DFT results

With r2SCAN meta-GGA, we obtain for a helium interstitial (He_i) in HfPa2CaO8 (P-42m) (remark: in a cell of 24 atoms) a binding energy for single-He insertion of -0.86 eV and an excess volume of the cell with one added He atom over the pristine cell of 3.0 Å3.

Calculations on a helium interstitial (He_i) in Pb4Al2AgZr8N4 (Pm) with r2SCAN meta-GGA yield a binding energy for single-He insertion of -0.43 eV, an excess volume of the cell with one added He atom over the pristine cell of 6.8 Å3 and a net cell magnetic moment change ΔM for one added He atom of 0.00 μB.

With r2SCAN meta-GGA, we obtain for a helium interstitial (He_i) in Zr12CaC8O8 (R-3m) a binding energy for single-He insertion of -0.21 eV, an excess volume of the cell with one added He atom over the pristine cell of 3.6 Å3 and a net cell magnetic moment change ΔM for one added He atom of 0.00 μB.

Calculations on a helium interstitial (He_i) in rutile-type ZrO2 with r2SCAN meta-GGA yield a binding energy for single-He insertion of -1.42 eV and an excess volume of the cell with one added He atom over the pristine cell of 1.5 Å3.

With r2SCAN meta-GGA, we obtain for a helium interstitial (He_i) in pyrochlore Zr2La2O7 a binding energy for single-He insertion of -0.89 eV, an excess volume of the cell with one added He atom over the pristine cell of 2.5 Å3 and a net cell magnetic moment change ΔM for one added He atom of 0.00 μB.

Calculations on a helium interstitial (He_i) in Nb2Ta7NaC9 (P4/mmm) with r2SCAN meta-GGA yield a binding energy for single-He insertion of -0.97 eV and an excess volume of the cell with one added He atom over the pristine cell of 2.9 Å3.

Calculations on a helium interstitial (He_i) in Sn3Al3Pd8Hf6 (P-4m2) with r2SCAN meta-GGA yield a binding energy for single-He insertion of -1.12 eV, an excess volume of the cell with one added He atom over the pristine cell of 3.1 Å3 and a net cell magnetic moment change ΔM for one added He atom of 0.00 μB.

With r2SCAN meta-GGA, we obtain for a helium interstitial (He_i) in Al8CO4N4 (P3) a binding energy for single-He insertion of -0.37 eV, an excess volume of the cell with one added He atom over the pristine cell of 2.1 Å3 and a net cell magnetic moment change ΔM for one added He atom of 0.00 μB.